| Crystal | Space group | System | Functional | Remark | Calculated VBM–CBM gap [eV] |
|---|---|---|---|---|---|
| Sc3Cu2Zn | P4/mmm | +0.5% uniaxial strain along [110] | HSE06 | - | 0.0 |
| orthorhombic Rb<sub>2</sub>VCl<sub>3</sub>F | Immm | +1.6% [001] uniaxial strain | HSE06 | not the ground state | 3.2 |
| Pd2Pt2Al | C2/m | - | HSE06 | - | 0.0 |
| VRuCuZn | F-43m | - | HSEsol | - | 0.0 |
| rhombohedral HfSnPtSe<sub>6</sub> | R3 | (0001) in-plane biaxial strain of +2.4%, no out-of-plane cell relaxation | HSE06+D3(BJ) | - | 1.0 |
| Ca2SiO4 | Pbam | - | HSE06 | - | 5.1 |
| HgZnSe2 | P-4m2 | - | TASK | - | 1.1 |
| Mg4Se7O | R3 | - | MS2 | - | 1.6 |
| tetragonal BeCu<sub>2</sub>GeSe<sub>4</sub> | I-4 | - | PBEsol | - | 0.3 |
| Sc2MnNi2Sn | P-3m1 | on the lattice of Sc2MnRu2Sn | PBEsol+SOC | - | 0.0 |
| PtIr2Cu | P4/mmm | - | PBEsol | - | 0.0 |
| monoclinic In<sub>3</sub>BAs<sub>3</sub>Sb | Pm | - | mBJ | - | 0.0 |
| orthorhombic Zr<sub>2</sub>NbCo<sub>2</sub> | Immm | - | vdW-DF2 | - | 0.0 |
| monoclinic MgGa<sub>2</sub>Se<sub>2</sub>Te<sub>2</sub> | C2 | - | r2SCAN | - | 2.0 |
| BeCN2 | I-4m2 | at 10 GPa | PBE0-1/3 | - | 6.3 |
| rhombohedral InGa<sub>6</sub>P<sub>7</sub> | R3m | - | revPBE0+SOC | - | 2.7 |
| CuAlGaS3Br | Cm | +1.5% shear strain between [001] and [010] | r²SCAN+D3(BJ) | - | 1.5 |
| monoclinic Mg<sub>4</sub>ZnO<sub>5</sub> | C2/m | - | HSE06 | - | 5.4 |
| rhombohedral Ti<sub>2</sub>V<sub>3</sub>Ni | R-3m | - | HSE12 | - | 0.0 |
| ordered Al0.25In0.25Ga0.5Sb0.75As0.25 | Cm, no. 8 | - | r2SCAN | - | 0.5 |
| tetragonal Sc<sub>3</sub>S<sub>4</sub> | I4/mmm | (100) in-plane biaxial strain of +1.6%, no out-of-plane cell relaxation | HSE06 | - | 0.0 |
| RaAuSeF | P4/nmm | -1.5% biaxial strain in the (110) plane | HSE06 | - | 1.1 |
| orthorhombic HgZnSTe | I2<sub>1</sub>2<sub>1</sub>2<sub>1</sub> | +1.5% [001] uniaxial strain | HSE06 | - | 1.1 |
| monoclinic BeMg<sub>3</sub>SeTe<sub>3</sub> | Cm | - | DD-PBE0 | - | 3.2 |
| rhombohedral SrNiF<sub>6</sub> | R-3m | (11-20) in-plane biaxial strain of -4.5%, no out-of-plane cell relaxation | PBEsol+SOC | - | 1.4 |
| tetragonal YAsV<sub>2</sub>O<sub>8</sub> | I-4m2 | - | PBEsol | - | 2.6 |
| orthorhombic TaRu<sub>3</sub>Al<sub>2</sub> | Cmmm | - | HSEsol | - | 0.0 |
| ordered In0.5Al0.5GaS3 | Cm, no. 8 | - | MS2 | - | 1.7 |
| monoclinic KLaSn<sub>2</sub>O<sub>6</sub> | C2/m | - | r²SCAN+D3(BJ) | - | 3.2 |
| tetragonal Mg<sub>2</sub>CdN<sub>2</sub> | I4/mmm | using the Mg<sub>2</sub>ZnN<sub>2</sub> cell parameters | rev-vdW-DF2 | - | 0.0 |
| monoclinic CaSnC<sub>4</sub>N<sub>4</sub>S<sub>4</sub> | C2 | using the CaPbC<sub>4</sub>N<sub>4</sub>S<sub>4</sub> cell parameters | SCAN | - | 3.0 |
| monoclinic Au<sub>2</sub>Ga<sub>2</sub>Se<sub>3</sub>Te | C2 | - | HSE06 | - | 0.8 |